{"formula": "Zn₂GeSeS₃", "sg": "Cm", "xc": "PBEsol", "energy of formation [eV per atom]": -0.58}